First-principles data

When TiNbO4 (Pc) (double counting: following, bands: r2scan, kelvin: 600, wavelength: 633) is calculated with r2SCAN+DMFT at 600 K with no U on the anions, the DMFT-calculated reflectivity R at λ = 633 nm is 16 %, the α_DMFT(λ = 633 nm) is 6.3 per μm, the photon energy at α = 5 × 10⁴ cm⁻¹ for an insulator in DMFT is 1.1 eV and the DMFT solar absorptance of an insulating film 200 nm thick is 59 %.

When Ni2O3 (R-3) (double counting: following, bands: r2scan, kelvin: 600, wavelength: 633) is calculated with r2SCAN+DMFT at 600 K with no U on the anions, the DMFT-calculated reflectivity R at λ = 633 nm is 38 %, the α_DMFT(λ = 633 nm) is 36.7 per μm, the photon energy at α = 5 × 10⁴ cm⁻¹ for an insulator in DMFT is 0.6 eV and the solar absorptance α_s of a 200 nm thick film (DMFT) is 97 %.

We ran r2SCAN+DMFT at 600 K with no U on the anions on VWO4 (I41md) (double counting: following, bands: r2scan, kelvin: 600, wavelength: 633) and found that its DMFT-calculated reflectivity R at λ = 633 nm is 22 %, its α_DMFT(λ = 633 nm) is 18.4 per μm, its photon energy at α = 5 × 10⁴ cm⁻¹ for an insulator in DMFT is 1.1 eV and its DMFT solar absorptance of an insulating film 200 nm thick is 79 %.

We ran r2SCAN+DMFT at 600 K with no U on the anions on VO2 (P4/nmm) (double counting: following, bands: r2scan, kelvin: 600, wavelength: 633) and found that its DMFT-calculated reflectivity R at λ = 633 nm is 18 %, its α_DMFT(λ = 633 nm) is 6.2 per μm, its photon energy at α = 5 × 10⁴ cm⁻¹ for an insulator in DMFT is 1.5 eV and its solar absorptance α_s of a 200 nm thick film (DMFT) is 54 %.